Computed values

Formula; Case; Method; Remark; Core-level Ru 3d5/2 binding energy (from the Fermi level, calibrated to one measured line) [eV]; Core-level Ru 3d5/2 binding-energy shift (relative to the substrate's own line) [eV]
bare (0001)-oriented ruthenium surface; "surface Ru atom (bonded to 9 Ru, and to C and W of the adsorbate; level with the adsorbate-free surface's top heavy atom; one of 2 alike) beside the adsorbed product of the step W(CO)6 → W(CO)5* + CO*, surface coverage 0.99 nm⁻²"; PBEsol ΔSCF on r²SCAN+rVV10 geometries; "its lab check passed, but had no case like this; the product may have lower forms"; 279.73; -0.26